Simulation summary

1. (110)-oriented Zr3Sb surface (No. 82): r²SCAN work function Φ 3.40 eV
2. Hf3BeN (Cmcm), (011) surface: r²SCAN work function Φ 3.76 eV
3. (101)-oriented LaIr2Al2 surface (No. 129): r²SCAN work function Φ 3.30 eV
4. (011)-oriented La2In3Bi3 surface (No. 47): r²SCAN+rVV10 work function Φ 3.83 eV